Calculations on InGaNAs in Pmn2₁, orthorhombic with AM05 yield a volume of 19 Å³/atom.

With r2SCAN, we obtain for CsBe₄P₃ in P4/mmm, tetragonal a volume of 17 Å³/atom.

Calculations on CdB2PbO6 in R-3 (+1.2% biaxial strain in the (10-10) plane) with PBEsol yield a volume of 11 Å³/atom.

With PBEsol, we obtain for RbTaSICl3 in P1 a volume of 31 Å³/atom.

With MACE-MPA-0 (machine-learned potential), we obtain for Hf₂VPt in Fm3̄m, cubic a volume of 18 Å³/atom.

Calculations on Ca₂LaN₂ in C2/m, monoclinic with PBEsol yield a volume of 22 Å³/atom.

With HSE06, we obtain for In₄P₃Bi in P4̄3m, cubic a volume of 28 Å³/atom.

Calculations on RbInC₂O₆ in R3̄, rhombohedral with LDA yield a volume of 14 Å³/atom.

With OFR2, we obtain for Au3AgBi2 in I4/mmm a volume of 23 Å³/atom.

With PET-OMat-S+D3(BJ) (machine-learned potential), we obtain for ordered AlAs₀.₂Sb₀.₈ in I4̄, tetragonal (P = 1.5 GPa) a volume of 27 Å³/atom.

With r2SCAN, we obtain for BeZnSTe in R3m, rhombohedral ([0001] axis strained uniaxially by +0.8%) a volume of 21 Å³/atom.

With r²SCAN+SOC, we obtain for Zr₅Ru in Cmmm, orthorhombic a volume of 21 Å³/atom.

Calculations on Cd2Zn3Se3Te2 in R3m (-0.5% biaxial strain in the (11-20) plane) with HSE06 yield a volume of 28 Å³/atom.

Calculations on Y₂Co₂RhPb in C2/m, monoclinic with PET-OMat-S (machine-learned potential) yield a volume of 19 Å³/atom.

With BEEF-vdW, we obtain for HfSnPtSe₅S in P1, triclinic a volume of 27 Å³/atom.

Calculations on La₄S₂TeSeH₄ in C2/m, monoclinic with mBEEF yield a volume of 20 Å³/atom.

Calculations on SrMgAu₂Sn₂ in P3̄m1, trigonal with r2SCAN yield a volume of 24 Å³/atom.

Calculations on As2O2Se in I4/mmm with PBEsol yield a volume of 14 Å³/atom.

Calculations on ZnCdGa₄O₈ in C2/m, monoclinic with HSE06 yield a volume of 11 Å³/atom.

Calculations on AgZnBi in C2/m, monoclinic with N12 (remark: doubtful) yield a volume of 22 Å³/atom.

With PBEsol, we obtain for Mg2SnGeN4 in Pmn21 a volume of 13 Å³/atom.

With PBEsol, we obtain for RbCaSbI₆ in P312, trigonal a volume of 47 Å³/atom.

Calculations on Ge₅SSeTe₃ in Cm, monoclinic ((001) biaxial strain, ε = +1%) with r2SCAN yield a volume of 26 Å³/atom.

Calculations on Al2Y in I4/mmm with r2SCAN yield a volume of 21 Å³/atom.